DFT results

cristobalite-type BAsO<sub>4</sub>, (110) biaxial strain, ε = +2%
functional: PBEsol
lowest optical-branch frequency at the BZ center (negative for an imaginary mode): 189.3 cm^-1
mean electronic dielectric constant ε<sub>∞</sub>: 3.062
zero-frequency electronic refractive index (directional average): 1.750
observed: unstrained BAsO4 (tetragonal, I-4): refractive index = 1.68 (at 589 nm)